Simulation summary

the study of doping limits (r2SCAN, against HSE06's band edges) predicts that lithium indium oxide (space group R-3m) has a n-type doping limit below the conduction-band bottom of 0.34 eV, a p-type doping limit above the valence-band top of 1.86 eV and a lower doping limit of 0.34 eV.
DFT (r2SCAN) gives a (311) slab of PrPt4In (space group F-43m) a surface energy of 1.38 J/m².
DFT (r2SCAN) gives Ti3Nb2Mo (space group P2_1/m) a formation energy of -0.03 eV per atom.
r2SCAN, against HSE06's band edges gives Na at an interstitial site in Sc3IrO6 (space group R-3) a defect's donor level, below the conduction-band bottom of 2.07 eV, a defect's acceptor level, above the valence-band top of 1.80 eV and a defect's deepest level, from the nearer band edge of 1.81 eV.
r2SCAN, against HSE06's band edges gives interstitial Cl in Ag2AlBS4 (space group I-4) a defect's donor level, below the conduction-band bottom of 2.19 eV, a defect's acceptor level, above the valence-band top of 1.30 eV and a defect's deepest level, from the nearer band edge of 1.30 eV.
hybrid DFT (HSE06) gives KCu2TaSe4 (space group Ama2) a calculated least direct gap of 2.57 eV and a calculated band gap with spin-orbit coupling of 2.53 eV.
DFT (r2SCAN) gives Mo4Ni2N (space group Fd-3m) a bulk modulus of 298 GPa.
Measurements on Ni2HfAl (Fm-3m) find a band gap of 0 eV (Heusler, a metal, no gap). DFT (r2SCAN) predicts that Heusler Ni2HfAl has a calculated band gap of 0.00 eV.
DFT (r2SCAN) gives a (31-2) slab of Fe3Co7 (space group C2/m) a surface energy of 2.52 J/m².
r2SCAN+rVV10 gives body-centered cubic lithium (spin polarisation off) a formation energy of 0.00 eV per atom.
DFT (r2SCAN) predicts that VFe3Ni12 (space group P4/mmm) has a bulk modulus of 219 GPa.
DFT (r2SCAN) predicts that BaAl11 (space group I41/amd) has a volume of 18.9 Å³ per atom.
As measured, GeS2 (amorphous) has a shear modulus of 8.9 GPa and a Young's modulus of 20 GPa. DFT (r2SCAN) predicts that germanium disulfide (space group I-42d) has a shear modulus of 16 GPa and a Young's modulus of 40 GPa.
DFT-LDA gives ZnTi4N3 (space group P6_3/mmc) a shear modulus of 127 GPa and a Young's modulus of 318 GPa.
r2SCAN, with faces that a learned potential relaxed and DFT didn't gives yttrium orthovanadate (space group I4_1/amd) a formation energy of a 5 nm particle, from slabs that a learned potential relaxed and DFT didn't of -3.197 eV per atom.
r2SCAN, for its lowest face gives double perovskite NaLa2TaO6 a surface energy of 0.97 J/m² and an ionisation energy of the face of 4.43 eV.